Computed values

Calculations on YScTe (P4/nmm) with PET-OMat-S (machine-learned potential) yield a min. optical phonon freq. at Γ (imag. as negative) of 80.20 1/cm.
With PET-OMAD-S (machine-learned potential), we obtain for SrAu2ZnSn (I-4m2) a min. optical phonon freq. at Γ (imag. as negative) of 50.71 1/cm.
Calculations on Au3CuMg4 (R-3m, no. 166) with DFT-PBEsol yield a min. optical phonon freq. at Γ (imag. as negative) of 49.72 1/cm.
Calculations on HgTeCl (P-1) with PET-OMAD-S+D3(BJ) (machine-learned potential) yield a min. optical phonon freq. at Γ (imag. as negative) of 37.60 1/cm.
Calculations on PdNiCu (I4mm) with DFT-PBEsol yield a min. optical phonon freq. at Γ (imag. as negative) of 154.3 1/cm.
Calculations on BiKSeTe (R3m, no. 160) with GAM yield a min. optical phonon freq. at Γ (imag. as negative) of 30.68 1/cm.
Calculations on CuNb2O6 (copper niobate) (P-1, no. 2) with DFT-PBEsol (remark: not the ground state) yield a min. optical phonon freq. at Γ (imag. as negative) of 122.8 1/cm.
Calculations on ordered Hf0.5Ti0.5VO4 (Cmmm, no. 65) with DFT-PBEsol yield a min. optical phonon freq. at Γ (imag. as negative) of 73.08 1/cm.
Calculations on N3NbZr3 (Cmcm, no. 63) with PET-OMat-S (machine-learned potential) yield a min. optical phonon freq. at Γ (imag. as negative) of 117.0 1/cm.
With MACE-MPA-0 (machine-learned potential), we obtain for AlNi5 (P-62m, no. 189) a min. optical phonon freq. at Γ (imag. as negative) of 136.3 1/cm.
Calculations on Ni3Ru5 (P-6m2, no. 187) with SevenNet-0 (machine-learned potential) yield a min. optical phonon freq. at Γ (imag. as negative) of 22.04 1/cm.
Calculations on FeRuScZr (F-43m, no. 216) with DFT-PBEsol yield a min. optical phonon freq. at Γ (imag. as negative) of 182.6 1/cm.
Calculations on Ag2Au7In2 (C2/m, no. 12) with PET-OMAD-S (machine-learned potential) yield a min. optical phonon freq. at Γ (imag. as negative) of 28.36 1/cm.
Calculations on V4W5 (C2/m, no. 12) with DFT-PBEsol yield a min. optical phonon freq. at Γ (imag. as negative) of 114.2 1/cm.
With MACE-MPA-0 (machine-learned potential), we obtain for Al6CuNi2Rh3 (C2/m, no. 12) a min. optical phonon freq. at Γ (imag. as negative) of 80.11 1/cm.
With DFT-PBEsol, we obtain for BaRh2Zn2 (I4/mmm, no. 139) a min. optical phonon freq. at Γ (imag. as negative) of 29.13 1/cm.